crystal, symmetry, system, functional, calculated band gap [eV]
Ba₄SbBiO(100) surface, I4mm, d_slab = 7.8 Å, r2SCAN, 0.0
Fr₂MgF₄(100) surface, I4/mmm, d_slab = 8.4 Å, r2SCAN, 5.4